Relaxed structures from a DFT study of the reaction Rh(CH2CHCH2)(CO)2* → Rh(CO)2* + CH2CHCH2* on Si-terminated MnP-type RhSi(011) (axes b < a < c) precovered with 3.8 N(CH3)2 per nm²

They can include metastable forms and reference structures, such as a clean host or a free molecule. Learned potentials proposed many of the starting structures, and made any amorphous part.

A slab (C12H36N6Rh48Si48), relaxed in rev-vdW-DF2 with the first 48 atoms held:
150
Lattice="13.2151 0 0 -5.5688 11.9845 0 0 0 25" pbc="T T F"
Si 12.645 1.027 6
Si 5.431 1.414 6
Si 7.949 4.023 6
Si 0.735 4.41 6
Si 3.253 7.019 6
Si 9.255 7.406 6
Si -1.443 10.016 6
Si 4.559 10.403 6
Rh 10.353 0.718 6.726
Rh 1.421 2.201 6.726
Rh 5.657 3.714 6.726
Rh 9.94 5.197 6.726
Rh 0.961 6.71 6.726
Rh 5.244 8.194 6.726
Rh -3.735 9.707 6.726
Rh 0.548 11.19 6.726
Rh 3.475 0.243 6.992
Rh 7.711 1.756 6.992
Rh -1.221 3.239 6.992
Rh 3.015 4.752 6.992
Rh 7.298 6.235 6.992
Rh -1.681 7.748 6.992
Rh 2.602 9.231 6.992
Rh 6.838 10.744 6.992
Si 3.701 2.543 7.718
Si 9.702 2.93 7.718
Si -0.995 5.539 7.718
Si 5.006 5.926 7.718
Si 7.524 8.535 7.718
Si 0.31 8.922 7.718
Si 2.828 11.531 7.718
Si -4.386 11.918 7.718
Si 0.161 2.173 8.795
Si 6.162 2.559 8.795
Si 8.68 5.169 8.795
Si 1.466 5.556 8.795
Si 3.984 8.165 8.795
Si -3.23 8.552 8.795
Si -0.712 11.161 8.795
Si 5.289 11.548 8.795
Rh 6.848 0.35 9.521
Rh 11.084 1.863 9.521
Rh 2.152 3.346 9.521
Rh 6.388 4.859 9.521
Rh -2.544 6.343 9.521
Rh 1.692 7.856 9.521
Rh 5.975 9.339 9.521
Rh -3.004 10.852 9.521
Rh 4.238 1.395 9.714
Rh 8.435 2.932 9.709
Rh -0.464 4.392 9.723
Rh 3.738 5.931 9.722
Rh 8.058 7.381 9.718
Rh -0.963 8.918 9.723
Rh 3.365 10.378 9.709
Rh 7.56 11.912 9.71
Si 9.117 0.705 10.457
Si 1.932 1.075 10.454
Si 4.427 3.725 10.461
Si 10.453 4.092 10.467
Si -0.284 6.715 10.501
Si 5.771 7.069 10.495
Si 8.239 9.698 10.463
Si 1.076 10.056 10.455
Si 5.646 0.397 11.701
Si 11.691 0.769 11.672
Si 0.901 3.438 11.68
Si 6.936 3.82 11.702
Si 9.476 6.41 11.715
Si 2.251 6.798 11.721
Si 4.784 9.4 11.717
Si -2.434 9.764 11.707
Rh 3.311 0.137 12.171
Rh 7.695 1.573 12.171
Rh -1.415 3.141 12.204
Rh 3.005 4.55 12.202
Rh 2.443 9.154 12.182
Rh 6.839 10.549 12.189
Rh 7.123 6.176 12.251
Rh -1.669 7.553 12.265
Rh 4.998 2.582 12.403
Rh 9.187 4.132 12.424
Rh 4.511 7.12 12.444
Rh 8.819 8.605 12.427
Rh -0.165 10.109 12.41
Rh 0.711 1.123 12.453
Rh 0.292 5.601 12.455
Rh 4.109 11.595 12.451
Si 9.897 1.927 13.027
Si 2.717 2.307 13.024
Si 5.21 4.938 13.269
Si -1.991 5.305 13.284
Si 0.558 7.949 13.323
Si 6.542 8.331 13.32
Si -4.192 10.896 13.292
Si 1.824 11.277 13.286
H 2.825 8.789 14.81
H 7.374 4.071 14.904
H 9.387 6.737 14.935
H -3.069 8.888 14.924
H 6.223 10.689 14.858
H -0.474 11.003 14.879
N 5.319 4.524 14.967
N -2.386 5.205 14.988
N 0.938 7.874 15.024
N 6.365 8.595 15.035
N -3.797 10.855 14.989
N 1.552 11.569 14.983
H 1.278 0.893 15.291
H -1.148 3.525 15.258
H 3.266 4.859 15.278
H 9.079 0.257 15.351
H 6.492 6.559 15.512
H -0.854 6.913 15.536
C 6.512 3.975 15.583
C 2.225 8.262 15.569
C 6.113 9.899 15.618
C 0.267 11.351 15.619
C 9.868 6.059 15.656
C -3.324 9.662 15.663
H 6.383 2.9 15.817
C -1.856 4.147 15.827
C 4.141 4.455 15.809
C 1.627 0.018 15.862
C 8.14 0.068 15.892
H 2.799 7.371 15.898
C 0.079 7.243 16.006
C 6.327 7.521 16.007
H 5.084 9.955 16.029
H 5.454 0.306 16.068
H 3.91 3.41 16.101
H 9.075 5.453 16.133
H 10.549 3.489 16.202
H 2.59 0.278 16.344
H -2.415 9.886 16.255
H 7.825 1.008 16.385
H 2.097 8.924 16.447
H -4.085 9.249 16.356
H 6.818 10.102 16.447
H 0.337 10.593 16.425
H 6.748 4.501 16.53
H 0.571 6.359 16.459
H -2.872 6.669 16.452
H 5.347 7.481 16.526
H -1.327 4.565 16.705
H 4.291 5.039 16.738
H 2.78 11.309 16.687
H -4.68 11.805 16.663
H 7.107 7.667 16.781
H -0.16 7.948 16.827
